Simulation summary

Calculations on Sn2PbSi5 [Cmm2] with PET-OMat-S (machine-learned potential) yield a formation energy of 0.24 eV per atom.
With PBEsol, we obtain for ordered Ga0.25Al0.75N [P-43m] a static dielectric constant of 8.9.
With PBEsol, we obtain for AlCNi3 [Pm-3m] (-1.5% biaxial strain in the (001) plane) a volume of 10.2 Å³ per atom.
Calculations on trigonal selenium (under 1 GPa pressure) with HSE06 yield a calculated band gap of 0.95 eV. Measurements on Se (P3121) at ambient pressure find a band gap of 1.86 eV.
Calculations on ordered Ge0.25Si0.75O2 [Pmmm] ([001], [100] shear strain component = +0.75%) with PBE yield a calculated smallest direct gap of 3.976 eV.
With MACE-MPA-0 (machine-learned potential), we obtain for RhPtCo3Al10 [Pm] a shear modulus (Hill average) of 66.87 GPa and a Young's modulus (Hill average) of 172.2 GPa.
Calculations on CdHgS2 [Ima2] with AM05 yield a volume of 25.0 Å³ per atom.
Calculations on Hf2ZrGeO8 [Cm] (fixed Hf2TiGeO8 cell) with PBE0 yield a calculated smallest direct gap of 6.784 eV.